{"formula": "clean TiN(100)", "case": "ordered monolayer of the phosphonic acid C11H26NO3P (R-PO(OH)2 → RPO3H* + ½ H2, R = 11-aminoundecyl), 3.2 molecules per nm², 2 per cell", "xc": "optB88-vdW on rev-vdW-DF2 geometries", "remark": "this kind of calculation missed its lab check; such changes were mostly too negative; noisy by about 0.05 eV", "change in work function on coating [eV]": -0.32}
{"formula": "fluorinated wurtzite ZnO(10-10), with 11.9 F per nm²", "case": "C atom (bonded to 3 H and Si; one of 2 alike) of intact adsorbed SiMe2(NMe2)2, coverage 0.75 per nm²", "xc": "r²SCAN ΔSCF on r²SCAN+rVV10 geometries", "remark": "its lab check passed, but had no case like this; the surface is metastable, as it has a lower form; a bond of the surface opens", "core-level C 1s binding energy (from the vacuum level of the adsorbate-free surface, calibrated to one measured line) [eV]": 290.98}
{"formula": "bare HfO₂(-111) in the monoclinic phase", "case": "reaction TaCl5 → TaCl4* + Cl* (dissociative adsorption), 1.31 nm² cell", "xc": "transition-state theory on rev-vdW-DF2//r²SCAN+rVV10", "remark": "r2SCAN+rVV10 missed its lab check on barriers", "log10 of the rate constant of crossing the barrier in s⁻¹ (from the adsorbed state, 100 °C)": 5.8, "log10 of the rate constant of crossing the barrier in s⁻¹ (from the adsorbed state, 200 °C)": 7.2, "log10 of the rate constant of crossing the barrier in s⁻¹ (from the adsorbed state, 300 °C)": 8.1, "log10 of the rate constant of crossing the barrier in s⁻¹ (from the adsorbed state, 400 °C)": 8.8}
{"formula": "(0001) face of bare rhenium", "case": "ordered monolayer of the carboxylic acid C5H10O2 (R-COOH → RCOO* + ½ H2, R = butyl), 4.36 molecules per nm², 2 per cell", "xc": "rev-vdW-DF2", "remark": "this kind of calculation missed its lab check", "monolayer thickness (from the uncoated surface's top atom to the molecules', not counting H) [Å]": 6.2}
{"formula": "the aqueous cleavage of the Si-O bond of Si(CH=CH2)(CH3)2-OSiH3 (a cluster model of a silylated oxide or low-k film) by HF2⁻", "case": "3 further explicit waters, etchant at 1 mol/L, associative path", "xc": "ωB97M-V/SMD//B3LYP-D4", "remark": "this method missed its lab check", "Gibbs energy of the reactant complex relative to the separated reactants (25 °C) [kJ/mol]": 29.0, "Gibbs energy of the first transition state relative to the separated reactants (Si-F forms and 2 H transfers, 25 °C) [kJ/mol]": 75.3, "Gibbs energy of the intermediate relative to the separated reactants (adduct, 25 °C) [kJ/mol]": 65.2, "Gibbs energy of the second transition state relative to the separated reactants (Si-O breaks and H transfer, 25 °C) [kJ/mol]": 65.9, "Gibbs energy of the product complex relative to the separated reactants (25 °C) [kJ/mol]": 24.0}
{"formula": "amorphous In-Ga oxide (In:Ga = 3:1)", "case": "O atom (bonded to 4 In; 3.23 Å from the defect) at interstitial H (charge -1; as a hydroxyl; nearest metals In at 2.3 Å, In at 2.4 Å, In at 2.7 Å, In at 2.9 Å and In at 2.9 Å)", "xc": "HSE06 on r²SCAN geometries", "remark": "such values missed their lab check; a learned potential made the glass; metals trap two of the electrons, and in HSE06 such forms are almost never as stable as charge +1", "quadrupole coupling C_Q of ¹⁷O [MHz]": -2.20}
{"formula": "adsorbed CH₃OH → adsorbed CH₃O + adsorbed H on θ-CuAl₂(101) with Al/Cu termination", "xc": "rev-vdW-DF2", "remark": "not checked against measurements", "reaction energy (each species adsorbed separately) [eV]": -0.88}
{"formula": "amorphous Ga-Zn oxide (Ga:Zn = 1:1)", "case": "Ga atom (bonded to 4 O; 3.82 Å from the defect) at an O vacancy holding two H (charge 0; as two H on metals; the missing O was bonded to 1 Ga and 2 Zn; nearest metals Ga at 1.8 Å, Zn at 2.0 Å, Zn at 2.1 Å, Zn at 2.8 Å and Zn at 3.7 Å)", "xc": "HSE06 on r²SCAN geometries", "remark": "such values missed their lab check; a learned potential made the glass; the sign means little, as η is near 1", "quadrupole coupling C_Q of ⁷¹Ga [MHz]": 14.1}
{"formula": "hexagonal boron nitride", "case": "hydrogen in an interstitial position paired with nitrogen on the boron site (Hᵢ–N_B), at the measured lattice, charge -2, spin 1/2, about C1 symmetry, nucleus: B with 4 N at 1.53 to 1.56 Å, 1.56 Å from the atom with the most spin", "xc": "HSE06", "remark": "in a test radical the isotropic part was over 25% off the all-electron value", "isotropic ¹¹B hyperfine coupling a [MHz]": -12.7, "axial ¹¹B hyperfine coupling b (A∥ = a + 2b) [MHz]": 1.99}
{"formula": "Ti(N(CH3)2)2Cl2 adsorbed on Al-terminated Al3Ti(110) precovered with 5.0 C2H5 per nm²", "case": "1.4 nm² cell", "xc": "rev-vdW-DF2", "remark": "this method missed its lab check on clean surfaces", "adsorption energy (negative if bound) [eV]": -0.52}
{"formula": "clean GaAs(001)-c(4×4)β", "case": "reaction NH3(g) → NH2* + H* (dissociative adsorption) at the two atoms of one dimer (bare As and bare As), the dimer is the middle one of its block, 1.28 nm² cell", "xc": "HSE06-D3(BJ)//r²SCAN+rVV10", "remark": "not checked against measurements", "adsorption energy before reaction (negative if bound) [eV]": -0.30}
{"formula": "amorphous InGaO_x (In/Ga = 2/1)", "case": "In atom (bonded to 6 O at 2.06 to 2.46 Å), defect-free, quenched sample 7", "xc": "r2SCAN", "remark": "such values missed their lab check, which had only other elements; a learned potential made the glass; the sign means little, as η is near 1", "quadrupole coupling C_Q of ¹¹⁵In [MHz]": -211, "field-gradient asymmetry η": 0.91}
{"formula": "β-phase Si₃N₄ (0001) surface with areal densities of 6.0 NH₂/nm² and 6.0 NH/nm²", "case": "band of the twist of NH2 bonded to Hf and Si (mixed with the rock of NH2 bonded to Si; the higher in wavenumber of 2 such; one mode per cell) at the reacting site after the step N-H* + N-Hf(NH2)3* → (N)2Hf(NH2)2* + NH3 (earlier: HfCl4 binds at N-H and loses Cl as HCl, then NH3 replaces the grafted group's Cl with NH2, releasing HCl (three times)), 1.5 nm² cell", "xc": "rev-vdW-DF2", "remark": "not checked against measurements; the product may have lower forms", "infrared intensity (per cell, field normal to the surface) [km/mol]": 4.6}
{"formula": "a single Sn adatom on Ir(111)", "xc": "transition-state theory on RPBE with r²SCAN+rVV10's prefactor", "remark": "the same calculation in r2SCAN+rVV10 missed its lab check on barriers", "rate per path of hopping in the easiest direction (25 °C) [s⁻¹]": 2.3e+10, "rate per path of hopping in the easiest direction (100 °C) [s⁻¹]": 5.3e+10}
{"formula": "amorphous InGaZnO_x (In/Ga/Zn molar ratio 2/1/3)", "case": "Zn atom (bonded to 4 O at 1.92 to 2.18 Å), defect-free, quenched sample 4", "xc": "r2SCAN", "remark": "such values missed their lab check; a learned potential made the glass", "quadrupole coupling C_Q of ⁶⁷Zn [MHz]": -29.8, "field-gradient asymmetry η": 0.33}
{"formula": "HF₂⁻ attack, with NH₄⁺, on the Si-Si bond of SiH₂-Si in water, at an edge site of a ten-atom Si cluster capped with H that models a Si(100) surface", "case": "3 further explicit waters, etchant at 1 mol/L, its parts already together, associative path", "xc": "ωB97M-V/SMD//B3LYP-D4", "remark": "this method missed its lab check; no saddle was found, so a constrained structure stands in for it", "Gibbs energy of the second transition state relative to the separated reactants (Si-Si breaks, 25 °C) [kJ/mol]": 100.8}
{"formula": "V_O with extra F near the SiO₂-on-4H-SiC(11-20) interface", "case": "0.6 Å into the amorphous SiO2 from interface 1", "xc": "HSE06", "remark": "one site in one model", "net spin moment (charge state +1) [μB]": 0.00, "length of the F atom's shortest bond, to Si (charge state +1) [Å]": 1.744, "intrinsic atomic orbital (IAO) charge of the F atom (charge state +1) [e]": -0.43}
{"formula": "amorphous GaZnO_x (Ga/Zn = 1/5)", "case": "Zn atom (bonded to 4 O; 3.19 Å from the defect) at interstitial H (charge +1; as a hydroxyl; nearest metals Zn at 2.4 Å, Zn at 2.5 Å, Zn at 2.5 Å, Zn at 2.6 Å and Zn at 2.8 Å)", "xc": "LAK on r²SCAN geometries", "remark": "such values missed their lab check; a learned potential made the glass; includes a lasting rearrangement of the glass", "quadrupole coupling C_Q of ⁶⁷Zn [MHz]": 22.6}
{"formula": "amorphous InZnO_x (In/Zn = 5/1)", "case": "O atom (bonded to 3 In; to 4 In without the defect; 2.94 Å from the defect) at an O vacancy with one H 3.4 Å away (charge -1; as H on metal; the missing O was bonded to 3 In and 1 Zn; the metals nearest to the vacant site are In at 1.7 Å, In at 2.0 Å, In at 2.4 Å, In at 2.5 Å and Zn at 3.7 Å)", "xc": "r2SCAN", "remark": "not checked against measurements; a learned potential made the glass; the structure isn't a minimum in HSE06; it may ionize in a larger cell; metals trap two of the electrons, and in HSE06 such forms are almost never as stable as charge +1; without the cell's charged background, about 0.2 eV higher per unit of positive charge; with the core hole its sign may differ", "initial-state O 1s binding-energy shift (relative to its element's mean in the defect-free film) [eV]": -0.51, "initial-state O 1s binding-energy shift (relative to the same atom without the defect) [eV]": -0.36}
{"formula": "zinc-blende SiGe", "sg": "F-43m", "case": "interstitial vanadium (V, which isn't a vacancy), an ordered alloy, charge +2, spin 3/2, about Td symmetry, nucleus: Si with 4 Ge at 2.40 Å, 6.07 Å from the atom with the most spin, mean of 12 alike", "xc": "DD-PBE0 on HSE06 geometries", "remark": "the isotropic part lacks core polarization", "isotropic ²⁹Si hyperfine coupling a [MHz]": -1.18, "axial ²⁹Si hyperfine coupling b (A∥ = a + 2b) [MHz]": -0.23}
{"formula": "amorphous InGaZnO_x (In/Ga/Zn molar ratio 2/1/2)", "case": "Zn atom (bonded to 4 O; 1.98 Å from the defect) at an O vacancy (charge +2; the missing O was bonded to 1 In, 1 Ga and 1 Zn; nearest metals Ga at 1.9 Å, Zn at 2.0 Å, In at 2.6 Å, Ga at 3.3 Å and Ga at 3.3 Å)", "xc": "r2SCAN", "remark": "not checked against measurements; a learned potential made the glass; includes a lasting rearrangement of the glass; without the cell's charged background, about 0.2 eV higher per unit of positive charge; with the core hole its sign may differ", "initial-state Zn 1s binding-energy shift (relative to its element's mean in the defect-free film) [eV]": -0.02, "initial-state Zn 1s binding-energy shift (relative to the same atom without the defect) [eV]": 0.10}
{"formula": "TMS-functionalized SiO₂(101) (α-cristobalite, 2.4 OTMS and 2.4 OH per nm²)", "case": "band of the rock of CH3 bonded to Si (mixed with the antisymmetric Si-C stretch of CH3 bonded to Si; the 3rd highest in wavenumber of 3 such; 2 modes per cell) at the reacting site after the step O-H* + SiMe3(NMe2) → O-SiMe3* + HNMe2, 1.6 nm² cell", "xc": "PBEsol", "remark": "not checked against measurements; one of several forms of this termination; the product may have lower forms; less sure, as it couples to atoms that were held", "infrared intensity (per cell, field normal to the surface) [km/mol]": 0.5}
{"formula": "rutile TiO2", "sg": "P42/mnm", "case": "Mo on Ti's site, net spin 2 μB at charge 0 and 3 μB at charge -1, in a metastable form at charge 0", "xc": "HSE06", "remark": "depends on the cell's size", "mass-weighted displacement ΔQ between the charge states (0/-1) [amu^½ Å]": 2.40, "largest displacement of an atom between the charge states (0/-1) [Å]": 0.11}
{"formula": "Fe (iron)", "sg": "No. 229", "case": "migration of the boron interstitial, ferromagnetic, at the highest saddle for diffusion in three dimensions, B next to 4 Fe", "xc": "RPBE", "shortest B-Fe distance [Å]": 1.89, "distance of B from the nearest ideal Fe site [Å]": 1.60, "length of B's hop [Å]": 1.43}
{"formula": "amorphous In-Zn oxide (In:Zn = 1:5)", "case": "O atom (neighbours Zn at 1.99 Å (which has 4 O), Zn at 2.02 Å (4 O), Zn at 2.02 Å (4 O), In at 2.21 Å (5 O); 2.44 Å from the defect) at an O vacancy (charge +2; the missing O was bonded to 2 In and 2 Zn; nearest metals Zn at 2.0 Å, In at 2.4 Å, Zn at 2.6 Å, In at 2.9 Å and Zn at 3.3 Å), 1 eV broadening, energy scale calibrated to ZnO's measured peak", "xc": "LAK with a full core hole on r²SCAN geometries", "remark": "such values missed their lab check; a learned potential made the glass", "onset of the O K-edge absorption (where the cross-section reaches 0.25 Mb) [eV]": 531.00, "centroid of the O K-edge absorption (over 528 to 548 eV) [eV]": 538.50, "peak energy of the O K-edge absorption (1st of 4 peaks) [eV]": 531.8, "peak energy of the O K-edge absorption (2nd of 4 peaks) [eV]": 534.6, "peak energy of the O K-edge absorption (3rd of 4 peaks) [eV]": 539.2, "peak energy of the O K-edge absorption (4th of 4 peaks) [eV]": 546.5}
{"formula": "Al(CH₃)₃ adsorbate on the Al termination of Al₃Ta(110) with an existing CH₃O adlayer (8.6 CH₃O nm⁻²)", "case": "1.4 nm² cell", "xc": "optB88-vdW//rev-vdW-DF2", "remark": "the same calculation in rev-vdW-DF2 missed its lab check on clean surfaces; an adsorbed state may be short-lived; the layer has a lower arrangement that the search missed", "adsorption energy (negative if bound) [eV]": -0.62}
{"formula": "C₂H₆* → C₂H₅* + H* on the Al-terminated Ni₂Al₃(10-11) surface", "xc": "harmonic transition-state theory on RPBE//rev-vdW-DF2", "log10 of the forward rate constant in s⁻¹ (200 °C)": -0.6, "log10 of the forward rate constant in s⁻¹ (300 °C)": 1.4, "log10 of the forward rate constant in s⁻¹ (400 °C)": 2.8, "log10 of the backward rate constant in s⁻¹ (300 °C, per site at unit coverages)": 0.0, "log10 of the reaction probability per collision from the gas (300 °C)": -13.2}
{"formula": "4H-silicon carbide", "sg": "No. 186", "case": "oxygen in an interstitial position paired with a substitutional scandium impurity at the silicon site (Oᵢ–Sc_Si), in its lowest form at each charge", "xc": "r2SCAN", "remark": "not checked against measurements", "lowest principal value of the elastic dipole (positive if it expands the crystal) (charge 0) [eV]": 10.0, "middle principal value of the elastic dipole (positive if it expands the crystal) (charge 0) [eV]": 26.0, "highest principal value of the elastic dipole (positive if it expands the crystal) (charge 0) [eV]": 44.3}
{"formula": "gaseous Nb(OEt)5", "case": "name: pentaethoxoniobium", "xc": "binary-encounter-Bethe (BEB) theory on G0W0 levels//ωB97X-D3(BJ)", "remark": "not checked against measurements", "total electron-impact ionization cross section at 10 eV [Å²]": 0.0621, "total electron-impact ionization cross section at 12 eV [Å²]": 1.44, "total electron-impact ionization cross section at 15 eV [Å²]": 5.41, "total electron-impact ionization cross section at 20 eV [Å²]": 14.9, "total electron-impact ionization cross section at 30 eV [Å²]": 29.0, "total electron-impact ionization cross section at 50 eV [Å²]": 41.0}
{"formula": "amorphous GaZnO_x (Ga/Zn = 2/1)", "case": "O atom (bonded to 2 Ga and 1 Zn; 2.70 Å from the defect) at interstitial H (charge -1; as H on metal; nearest metals Zn at 1.7 Å, Ga at 1.7 Å, Ga at 2.8 Å, Ga at 3.0 Å and Ga at 3.4 Å)", "xc": "HSE06 on r²SCAN geometries", "remark": "such values missed their lab check; a learned potential made the glass; usually not the lowest form at this charge", "quadrupole coupling C_Q of ¹⁷O [MHz]": 5.31}
{"formula": "hexagonal lanthanum oxide", "sg": "No. 164", "case": "vacancy on the oxygen sublattice paired with a substitutional zirconium impurity at the lanthanum site (VO–ZrLa), charge -2, spin 3/2, on the O site with 4 La at a mean 2.39 Å, about C3v symmetry, nucleus: O with 5 La at 2.44 to 2.80 Å, 5.24 Å from the atom with the most spin, mean of 3 alike", "xc": "HSE06", "isotropic ¹⁷O hyperfine coupling a [MHz]": 0.99, "axial ¹⁷O hyperfine coupling b (A∥ = a + 2b) [MHz]": 0.15, "quadrupole coupling eQVzz/h of ¹⁷O [MHz]": 0.89, "field-gradient asymmetry η": 0.22, "net spin on the atom (in its Voronoi cell) [electrons]": -0.004, "net p spin on the atom (in its PAW sphere) [electrons]": -0.003}
{"formula": "ferroelectric o-phase (Pca21) HfO₂ (001) layer between two grounded Ti-terminated TiC (111) contacts", "case": "8 cation planes thick, rock-salt TiC strained to fit the film, abrupt single-domain model, polarization counted from cubic fluorite", "xc": "PBEsol with a finer k-mesh on r²SCAN+rVV10 geometries", "remark": "the same calculation in r2SCAN+rVV10 missed its lab check; includes any change in the interface's bonding", "change in the electron barrier on polarization switching (pointing away from the electrode minus toward it) [eV]": 0.45}